First-principles data

crystal & space group & case & method & remark & result \\
\hline
ordered GeSe$_{0.25}$S$_{0.75}$ & P-1, #2 & Sc incorporated on the Ge sublattice, ordered alloy, site 2i, nearest neighbors S ×3, mean distance 2.44 Å, μ set to pure-element values & HSE06 & a hybrid suits this metal reservoir poorly; not checked against measurements & formation energy with the Fermi level at midgap -3.01 eV; defect charge state q (E$_{F}$ at midgap) 1 e; defect formation energy ΔH$_{D}$,q (q = +1, E$_{F}$ = E$_{V}$) -3.83 eV; defect formation energy ΔH$_{D}$,q (q = 0, E$_{F}$ = E$_{V}$) -2.56 eV \\
single Fe atom adsorbed on clean AlN(10-10) & - & no reaction with the surface & r2SCAN+rVV10 & this method missed its lab check & binding energy relative to the free atom (positive = bound) 2.73 eV \\